| compound | space group | method | remark | E_f [eV per atom] |
|---|---|---|---|---|
| NiCuAl4 | C2/m | r2SCAN | - | -0.2 |
| MnCo4AgSe8 | F-43m | HSE06 | doubtful: it includes the strain energy of another functional's geometry | -0.5 |
| Ga3InAsPSb2 | I2_12_12_1 | r2SCAN | - | -0.3 |
| LiSeAsS | Cm | optPBE-vdW | - | -0.7 |
| Au8Rh | I4/mmm | r2SCAN | - | 0.1 |
| ZnSc2GeO5 | P3m1 | r2SCAN+rVV10 | - | -2.5 |
| Sc2MgSiSe6 | R-3 | PBEsol | - | -1.1 |
| KCs5Sb2 | P-6m2 | r2SCAN | - | -0.5 |
| InAuCu | Imma | PBEsol | - | -0.1 |
| Zr3Pt2NiSi3 | Imm2 | PET-OMat-S (machine-learned potential) | - | -0.9 |
| W3VC2N2 | P3m1 | RPA@PBEsol | doubtful: it includes the strain energy of another functional's geometry | -0.3 |
| Ga2Au2S3Te | C2 | LDA | - | -0.3 |